Calculated properties

compound & space group & system & method & remark & result \\
\hline
Ca2NiAgC & P4/mmm & - & HISS & - & density of states within about 0.4 eV of the Fermi level 0.281 states/eV per atom \\
As$_2$Cu$_3$La$_3$Mg$_3$P$_4$ & Cm & - & DFT-PBEsol & doubtful & electron effective mass 0.45 m_e \\
Al$_5$AsPSb$_3$ & Cm & - & DFT-PBEsol & - & bulk modulus 62 GPa \\
magnesium manganese iridium boride (Mg$_2$MnIr$_5$B$_2$) & P4/mbm & neutral Mn on the Mg site, 40-atom supercell, referenced to the pure elements & DFT (r2SCAN) & not the ground state; doubtful: it includes the strain energy of another functional's geometry & formation energy 0.50 eV \\